α-cristobalite SiO$_2$(101) with 4.9 Q³ silanols/nm², surface O atom (bonded to H and Si, and to Al of the adsorbate; donating an H bond to O; 0.1 Å below the adsorbate-free surface's top heavy atom) beside the adsorbed product of the step O-AlMe2* + H → O-AlMe* + CH4 (earlier: AlMe3 monomer binds at O-H and loses Me as CH4), 0.61 nm⁻² coverage by PBEsol ΔSCF on r²SCAN+rVV10 geometries (remark: its lab check passed, but had no case like this; the product may have lower forms) → core-level O 1s binding energy (from the vacuum level of the adsorbate-free surface, calibrated to one measured line) 539.47 eV, core-level O 1s binding-energy shift (relative to the substrate's own line) 1.52 eV
bare alpha-Al$_2$O$_3$ (0001), O atom (in C3H9OSi; bonded to C and Si, and to Al of the surface) of reacted SiMe3(OMe) (split into C3H9OSi (on Al and O) and CH3 (on Al)), 0.73 nm⁻² coverage by PBEsol ΔSCF on r²SCAN+rVV10 geometries (remark: its lab check passed, but had no case like this; other products may be lower) → core-level O 1s binding energy (from the vacuum level of the adsorbate-free surface, calibrated to one measured line) 538.66 eV, core-level O 1s binding-energy shift (relative to the substrate's own line) 3.20 eV
(-111)-oriented monoclinic HfO$_2$ after surface hydroxylation (2.3 × 10¹⁴ terminal and 2.3 × 10¹⁴ bridging OH groups/cm²), surface O atom (bonded to 2 Hf, and to Hf of the adsorbate; 0.7 Å below the adsorbate-free surface's top heavy atom) beside the adsorbed product of the step O-H* + O-Hf(C5H5)(NMe2)2* → (O)2Hf(C5H5)(NMe2)* + HNMe2 (earlier: HfCp(NMe2)3 binds at O-H and loses NMe2 as HNMe2), 0.76 nm⁻² coverage by r²SCAN ΔSCF on r²SCAN+rVV10 geometries (remark: its lab check passed, but had no case like this; the product may have lower forms) → core-level O 1s binding energy (from the vacuum level of the adsorbate-free surface, calibrated to one measured line) 534.79 eV, core-level O 1s binding-energy shift (relative to the substrate's own line) -0.42 eV, initial-state part of the O 1s shift (relative to the substrate's own line) -0.51 eV, final-state (screening) part of the O 1s shift (relative to the substrate's own line) 0.09 eV